DFT results

crystal & case & functional & remark & result \\
\hline
free-standing HfO$_2$ slab (parent phase: polar orthorhombic Pca21, orientation: (111), cation layers: 5) & P along [001], double-sided H$_2$O adsorption (3 per face) with 1 H⁺ removed at P+ and re-adsorbed at P−, all per 45 Å² cell & one-shot HSE06 on r²SCAN+rVV10 orbitals and geometries & not checked against measurements & surface energy (mean of both faces, relative to the crystal and free H2O at 0 K) 0.07 J/m²; energy relative to the bulk monoclinic (P21/c) phase and free H2O at 0 K 91.9 meV per cation; energy of the crystal that it was cut from relative to the bulk monoclinic (P21/c) phase 71.9 meV per cation; energy change from the bare film (per cell, taking up H2O, negative if favorable) -7.206 eV \\
free-standing Hf$_{0.5}$Zr$_{0.5}$O$_2$ slab (parent phase: tetragonal P42/nmc, orientation: (100), cation layers: 12) & pristine surface, alternating planes of hafnium and zirconium, indexed using lattice parameters 3.6, 3.6 and 5.2 Å & PBEsol on r²SCAN+rVV10 geometries & not checked against measurements; it may have no barrier to the lower form; only metastable & surface energy (mean of both faces) 1.43 J/m²; energy relative to the bulk monoclinic (P21/c) phase 381.8 meV per cation; magnitude of the difference between its faces' vacuum levels 0.78 eV \\
vacuum-separated ZrO$_2$ (011) slab containing 8 cation layers and constructed from the monoclinic structure (space group P21/c) & H$_2$O uptake: 4 per 38 Å² per face & r²SCAN+rVV10 & this method missed its lab check & surface energy (mean of both faces, relative to the crystal and free H2O at 0 K) -0.53 J/m²; energy change from the bare film (per H2O taken up, negative if favorable) -1.377 eV \\